formula & space group & theory & density of states within about 0.4 eV of the Fermi level [states/eV per atom] \\
\hline
InSb & P4/nmm & PBEsol & 0.340 \\